Calculated properties

Nb7Ni [R-3m] was studied in DFT (PBEsol), where its density of states within about 0.4 eV of the Fermi level equals 0.972 states/eV per atom, its shear modulus (Hill average) equals 53.36 GPa, its Young's modulus (Hill average) equals 146.1 GPa, its elastic constant C11 equals 251.1 GPa, its elastic constant C12 equals 141.6 GPa and its elastic constant C13 equals 156.5 GPa. Ca2CrP3 [P-1] (-3% isotropic strain within the (001) plane) was studied in hybrid DFT (HSE06), where its density of states within about 0.4 eV of the Fermi level equals 0.188 states/eV per atom, its energy relative to the unstrained cell equals 10.68 meV/atom and its mean in-plane stress, positive in tension equals -2.874 GPa. TiWNi2Si2 [P2_1/m] (at 5 gigapascals) was studied in DFT (LDA), where its density of states within about 0.4 eV of the Fermi level equals 0.618 states/eV per atom. Co2FePtNi4Pd4 [P1] was studied in DFT (PBEsol), where its density of states within about 0.4 eV of the Fermi level equals 1.219 states/eV per atom, its spin polarisation near the Fermi level equals -67.09 % and its largest spin moment on one atom equals 3.074 μB.